With r²SCAN, we obtain for ScZrRu [Cmcm] a volume of 19.1 Å^3/atom.